First-principles data

When the reaction [C2H3O2]* + HfCpCl3 → Cl* + [C2H3O2]Hf(C5H5)Cl2 (HfCpCl3 = trichloro(cyclopentadienyl)hafnium) at a full inhibitor layer of acetic acid (bound by AcOH + OH* → C2H3O2* + H2O; 3.4 per nm²), less one molecule per cell, on amorphous SiO2 with 4.1 OH/nm² (simulation cell cross-section 1.45 nm²) is calculated with HSE06-D3(BJ)//r²SCAN+rVV10 (remark: not checked against measurements; an unconfirmed saddle; one patch of a glass that a learned potential made; the slab has a lower form), the TS energy relative to separated reactants is 0.18 eV and the ΔE‡ (from the adsorbed state) is 1.15 eV.